First-principles data

1. Tb4RuGa12 (Im-3m, cubic): DFT (r2SCAN) volume 18 Å³ per atom